Calculated properties

Task: estimate the rev-vdW-DF2 result for a 3-layer stack of H-MoTe2 in AbA BcB CaC stacking (sites lettered from the bottom, anions in capitals, in an applied vertical field D/ε0, positive upward, atoms held fixed, steps are vacuum above minus below, without the applied field's own drop) (remark: not checked against measurements).
Answer: ΔV at D/ε0 = -2 V/nm -3955.7 mV, ΔV at D/ε0 = -1 V/nm -2036.0 mV, ΔV at D/ε0 = -0.4 V/nm -884.8 mV, ΔV at D/ε0 = 0 V/nm -117.1 mV, ΔV at D/ε0 = 0.4 V/nm 650.6 mV and ΔV at D/ε0 = 1 V/nm 1801.7 mV

Task: estimate the rev-vdW-DF2 result for a parallel vdW bilayer with the lower MoS₂ layer on AbA sites and the upper WS₂ layer on CaC sites (sites lettered from the bottom, anions in capitals, strained to a common lattice, in an applied vertical field D/ε0, positive upward, atoms held fixed, steps are vacuum above minus below, without the applied field's own drop) (remark: not checked against measurements).
Answer: ΔV at D/ε0 = -2 V/nm -1982.7 mV, ΔV at D/ε0 = -1 V/nm -942.3 mV, ΔV at D/ε0 = -0.4 V/nm -318.2 mV, ΔV at D/ε0 = 0 V/nm 97.9 mV, ΔV at D/ε0 = 0.4 V/nm 514.1 mV and ΔV at D/ε0 = 1 V/nm 1138.3 mV